DFT results

Compound	Space group	System	Method	Remark	Result
Sn₂AsP	Amm2	-	BEEF-vdW	-	density of states within about 0.4 eV of the Fermi level 0.277 states/eV per atom
Ga₅B₃N₇P	P3m1	-	TM	-	density of states within about 0.4 eV of the Fermi level 0.104 states/eV per atom
IrCr₂SbO₈	Cmmm	+0.75% uniaxial strain along [001]	r2SCAN meta-GGA	doubtful	density of states within about 0.4 eV of the Fermi level 0.206 states/eV per atom; spin polarisation near the Fermi level 84.05 %; largest spin moment on one atom 2.656 μB; energy relative to the unstrained cell 0.697 meV/atom; uniaxial stress, positive in tension 3.040 GPa
Pd₃O₈	R3̄	on the lattice of Ni3O8	GGA-PBEsol	-	density of states within about 0.4 eV of the Fermi level 0.510 states/eV per atom